PtAu (P4/nmm, no. 129), 2:2 superlattice | PBE | mass density: 19.45 g/cm^3 | ⟨d_NN⟩: 2.822 Å | a: 2.853 Å | c-axis lattice parameter: 8.226 Å | average bond length from Pt to its 12 closest atoms: 2.844 Å | average bond length from Au to its 12 closest atoms: 2.899 Å
WN (P63/mmc) | PBE | mass density: 16.10 g/cm^3 | ⟨d_NN⟩: 2.194 Å | a: 2.848 Å | c-axis lattice parameter: 5.811 Å | average bond length from W to its 6 closest atoms: 2.194 Å; vs experiment: WN (phase not stated): density 15940 kg/m³
AlInMnNi (P4mm, no. 99), 3:3 superlattice | PBE | mass density: 7.264 g/cm^3 | ⟨d_NN⟩: 2.631 Å | a: 2.930 Å | c-axis lattice parameter: 20.40 Å | average bond length from Al to its 13 closest atoms: 2.704 Å | average bond length from In to its 13 closest atoms: 2.897 Å
TaMoS₄ (P6̄m2, no. 187) | rev-vdW-DF2 | mass density: 5.999 g/cm^3 | ⟨d_NN⟩: 2.444 Å | a: 3.248 Å | c-axis lattice parameter: 12.27 Å | average bond length from S to its 3 closest atoms: 2.444 Å
Sr₆SnGeO₂ (P4/mmm, no. 123), 1:1 superlattice | PBEsol | mass density: 4.843 g/cm^3 | ⟨d_NN⟩: 2.729 Å | a: 7.138 Å | c-axis lattice parameter: 5.042 Å | average bond length from Sn to its 12 closest atoms: 3.583 Å | average bond length from Ge to its 12 closest atoms: 3.553 Å
Mo₂Ni₂Cu₂AlIr (Pmmm, no. 47), 1:1 superlattice | PBEsol | mass density: 10.60 g/cm^3 | ⟨d_NN⟩: 2.594 Å | a: 3.659 Å | b-axis length: 3.677 Å | c-axis lattice parameter: 7.635 Å | average bond length from Al to its 12 closest atoms: 2.642 Å
BAlSbAs (Pc, no. 7), 2:2 superlattice | PBEsol | mass density: 4.769 g/cm^3 | ⟨d_NN⟩: 2.243 Å | a: 6.493 Å | b-axis length: 7.649 Å | c-axis lattice parameter: 6.575 Å | β (conventional cell): 90.06 degrees
ZnCdTe2 (P3m1), 2 + 2 superlattice | PBE | mass density: 5.471 g/cm^3 | ⟨d_NN⟩: 2.743 Å | a: 4.510 Å | c-axis lattice parameter: 14.92 Å | average bond length from Zn to its 4 closest atoms: 2.722 Å | average bond length from Cd to its 4 closest atoms: 2.830 Å
Hf2ZrTiO8 (P-4m2), 1 + 1 superlattice | PBEsol | mass density: 8.146 g/cm^3 | ⟨d_NN⟩: 2.022 Å | a: 3.520 Å | c-axis lattice parameter: 10.27 Å | average bond length from Zr to its 4 closest atoms: 2.047 Å | average bond length from Ti to its 4 closest atoms: 1.983 Å
Ti₄Al₂BiSb (Pmmm, no. 47), 1:1 superlattice | PBE | mass density: 6.491 g/cm^3 | ⟨d_NN⟩: 2.851 Å | a: 3.972 Å | b-axis length: 4.474 Å | c-axis lattice parameter: 8.294 Å | average bond length from Bi to its 12 closest atoms: 2.998 Å
HfZrW₂C₂ (P3m1, no. 156), 2:2 superlattice | PBEsol | mass density: 13.12 g/cm^3 | ⟨d_NN⟩: 2.176 Å | a: 3.104 Å | c-axis lattice parameter: 20.06 Å | average bond length from Hf to its 3 closest atoms: 2.238 Å | average bond length from Zr to its 3 closest atoms: 2.264 Å
SnPb (P4/nmm, no. 129), 2:2 superlattice | PBE | mass density: 9.017 g/cm^3 | ⟨d_NN⟩: 3.428 Å | a: 3.496 Å | c-axis lattice parameter: 9.819 Å | average bond length from Pb to its 12 closest atoms: 3.527 Å | average bond length from Sn to its 12 closest atoms: 3.451 Å
Mg₃AsP (P3̄m1, no. 164), 2:2 superlattice | PBEsol | mass density: 2.955 g/cm^3 | ⟨d_NN⟩: 2.622 Å | a: 4.199 Å | c-axis lattice parameter: 13.16 Å | average bond length from As to its 7 closest atoms: 2.733 Å | average bond length from P to its 7 closest atoms: 2.691 Å
In₄AlGaAs₄Sb₂ (P3m1, no. 156), 1:1 superlattice | PBEsol | mass density: 5.357 g/cm^3 | ⟨d_NN⟩: 2.577 Å | a: 4.319 Å | c-axis lattice parameter: 21.10 Å | average bond length from Al to its 4 closest atoms: 2.601 Å | average bond length from Ga to its 4 closest atoms: 2.599 Å
BiScO₃ (R3c, no. 161) | PBE | mass density: 7.117 g/cm^3 | ⟨d_NN⟩: 2.111 Å | a: 5.780 Å | c-axis lattice parameter: 14.61 Å | average bond length from Sc to its 6 closest atoms: 2.141 Å
ZnCdHg₂S₄ (Pm, no. 6), 3:3 superlattice | PBEsol | mass density: 6.213 g/cm^3 | ⟨d_NN⟩: 2.443 Å | a: 7.040 Å | b-axis length: 4.044 Å | c-axis lattice parameter: 19.92 Å | β (conventional cell): 90.01 degrees
Ru₄Zn₂SnGe (P4/mmm, no. 123), 2:2 superlattice | r2SCAN | mass density: 10.60 g/cm^3 | ⟨d_NN⟩: 2.623 Å | a: 3.064 Å | c-axis lattice parameter: 24.25 Å | average bond length from Ge to its 8 closest atoms: 2.579 Å | average bond length from Sn to its 8 closest atoms: 2.705 Å
Al₂B₂N₂AsP (P6̄m2, no. 187), 1:1 superlattice | PBE+D3(BJ) | mass density: 2.989 g/cm^3 | ⟨d_NN⟩: 1.852 Å | a: 3.209 Å | c-axis lattice parameter: 13.05 Å | average bond length from As to its 3 closest atoms: 1.852 Å | average bond length from P to its 3 closest atoms: 1.852 Å
Cs₄PdPtC₄ (P3̄m1, no. 164), 1:1 superlattice | r2SCAN | mass density: 4.967 g/cm^3 | ⟨d_NN⟩: 2.237 Å | a: 5.693 Å | c-axis lattice parameter: 10.50 Å | average bond length from Pd to its 2 closest atoms: 2.003 Å | average bond length from Pt to its 2 closest atoms: 1.980 Å
Pb2Sn2S2TeSe (Pm), 2 + 2 superlattice | PBE | mass density: 6.591 g/cm^3 | ⟨d_NN⟩: 2.903 Å | a: 8.659 Å | b-axis length: 4.320 Å | c-axis lattice parameter: 12.42 Å | β (conventional cell): 90.19 degrees
AlInB2Sb4 (P-4m2), 1 + 1 superlattice | PBE | mass density: 5.356 g/cm^3 | ⟨d_NN⟩: 2.469 Å | a: 4.068 Å | c-axis lattice parameter: 12.18 Å | average bond length from In to its 4 closest atoms: 2.785 Å | average bond length from Al to its 4 closest atoms: 2.641 Å
Sc₂ZrAs₂SeS (Pmm2, no. 25), 2:2 superlattice | PBEsol | mass density: 4.925 g/cm^3 | ⟨d_NN⟩: 2.619 Å | a: 5.267 Å | b-axis length: 5.301 Å | c-axis lattice parameter: 10.68 Å | average bond length from S to its 4 closest atoms: 2.618 Å
PtPdTe2Se2 (P2/m), 1 + 1 superlattice | PBE+D3(BJ) | mass density: 9.017 g/cm^3 | ⟨d_NN⟩: 2.596 Å | a: 4.987 Å | b-axis length: 3.882 Å | c-axis lattice parameter: 6.801 Å | β (conventional cell): 91.50 degrees
ZrSnHf₂O₈ (Cmmm, no. 65), 1:1 superlattice | PBE | mass density: 7.517 g/cm^3 | ⟨d_NN⟩: 2.097 Å | a: 6.869 Å | b-axis length: 6.899 Å | c-axis lattice parameter: 6.479 Å | average bond length from Sn to its 6 closest atoms: 2.101 Å
Ba₂Cd₂BiAsF₂ (P4mm, no. 99), 1:1 superlattice | PBE | mass density: 6.606 g/cm^3 | ⟨d_NN⟩: 2.787 Å | a: 4.575 Å | c-axis lattice parameter: 9.863 Å | average bond length from Bi to its 4 closest atoms: 3.004 Å | average bond length from As to its 4 closest atoms: 2.847 Å
Sb₄S₂TeSeI₄ (Pm, no. 6), 2:2 superlattice | PBE+D3(BJ) | mass density: 5.691 g/cm^3 | ⟨d_NN⟩: 2.792 Å | a: 8.649 Å | b-axis length: 4.110 Å | c-axis lattice parameter: 20.77 Å | β (conventional cell): 90.04 degrees
Fe₂CoNiB₄ (Pm, no. 6), 1:1 superlattice | PBE | mass density: 7.170 g/cm^3 | ⟨d_NN⟩: 1.960 Å | a: 3.976 Å | b-axis length: 2.985 Å | c-axis lattice parameter: 5.320 Å | β (conventional cell): 90.93 degrees
MgZnO₂ (P4̄m2, no. 115), 3:3 superlattice | PBEsol | mass density: 4.252 g/cm^3 | ⟨d_NN⟩: 1.974 Å | a: 3.236 Å | c-axis lattice parameter: 13.61 Å | average bond length from Zn to its 4 closest atoms: 1.974 Å | average bond length from Mg to its 4 closest atoms: 1.978 Å
AlInGaP₂As (Pmm2, no. 25), 2:2 superlattice | PBE | mass density: 4.101 g/cm^3 | ⟨d_NN⟩: 2.435 Å | a: 4.056 Å | b-axis length: 12.14 Å | c-axis lattice parameter: 11.46 Å | average bond length from In to its 4 closest atoms: 2.575 Å
YNiIr (Imma, no. 74), 1:1 superlattice | PBEsol | mass density: 11.69 g/cm^3 | ⟨d_NN⟩: 2.684 Å | a: 5.013 Å | b-axis length: 5.319 Å | c-axis lattice parameter: 7.239 Å | average bond length from Ir to its 6 closest atoms: 2.601 Å
SrZnNF (P4/nmm, no. 129) | PBE | mass density: 5.268 g/cm^3 | ⟨d_NN⟩: 2.303 Å | a: 3.720 Å | c-axis lattice parameter: 8.475 Å | average bond length from Sr to its 4 closest atoms: 2.427 Å
ZrPdSi₂ (Pmn2₁, no. 31) | PBEsol | mass density: 6.840 g/cm^3 | ⟨d_NN⟩: 2.561 Å | a: 4.002 Å | b-axis length: 5.843 Å | c-axis lattice parameter: 5.270 Å | average bond length from Pd to its 7 closest atoms: 2.563 Å